1. Na2Si2O5 (amorphous), reaction Si-O + H2O → Si-OH + H-O of one molecule with one Si-O bond, single typical site, bond length 1.63 Å, target Si coordination: 4 O, leaving O coordination: 2 Si and 1 Na, angles to the bond at O: 117°, 122°: r2SCAN+rVV10 (remark: barely checked against measurements; a learned potential made the glass; other bonds change too; probably about 0.2 eV too low, to judge by coupled cluster on molecules; the search is unsure in glasses with a metal; the highest of 2 saddles; includes the molecule's move from another atom, where it may react more easily; a higher saddle may lie on the way) barrier to reaction from the molecule's energetically most favourable state beside the bond 2.15 eV
2. methylated amorphous SiO2 (a model of SiOCH), with 2.8 Si-CH3 and 1.4 OH per nm², reaction O-H* + TaCl5 → O-TaCl4* + HCl, 1.45 nm² cell: rev-vdW-DF2//r2SCAN+rVV10 (remark: r2SCAN+rVV10 missed its lab check on barriers; one patch of a glass that a learned potential made; the slab may have a lower form) barrier height measured from the adsorbed state 0.57 eV, transition-state energy referenced to the reactants at infinite separation -0.24 eV